Calculated properties

MACE-MPA-0 (machine-learned potential) run on tricopper silicide [#194] finished: volume = 12.1 Å³ per atom